First-principles data

Compound	Case	Functional	Remark	Isotropic ¹⁷⁷Hf hyperfine coupling a [MHz]	Axial ¹⁷⁷Hf hyperfine coupling b (A∥ = a + 2b) [MHz]
monoclinic HfO₂	complex of a Sr atom occupying a Hf lattice site and a W atom occupying a Hf lattice site (Sr_Hf–W_Hf), charge -2, spin 1, about C1 symmetry, nucleus: Hf with 7 O at 2.06 to 2.26 Å, 3.4 Å from the atom with the most spin	PBEsol on HSE06 geometries	hardly checked against measurements for such a metal; the isotropic part lacks core polarization	8.19	-0.23